Calculated properties

Calculations on ScHfTa2C4 in P2/m with r2SCAN yield a C11 of 555 GPa, a C12 of 126 GPa, a C13 of 134 GPa, a C22 of 556 GPa, a C23 of 134 GPa and a C33 of 536 GPa.
With r²SCAN+rVV10 shifted to the HSE06 gap, we obtain for S4I2O15 in P1 a n∞ of 1.84, an ε_inf of 3.38, a refractive index n (λ = 589 nm) of 1.88, a Δn(λ → ∞) of 0.263, a birefringence value (Δn) at λ = 589 nm of 0.296 and an Abbe value of 27.
With r2SCAN, we obtain for Fe9Ti2Zr in #166 a D(EF) of 0.37 per eV per atom.
With r2SCAN, we obtain for Hf4GeC3 in #194 a plasma frequency of 4.63 eV, a root mean square (RMS) electron velocity on the Fermi surface of 7.15 ×10⁵ m/s, an electrical resistivity times electron MFP of 17.2 ×10⁻¹⁶ Ω m², an ωp,min of 4.35 eV, a max. plasma freq. of 4.76 eV and an electrical resistivity times electron mean free path (ρ·λ) for transport along the best axis of 16.3 ×10⁻¹⁶ Ω m².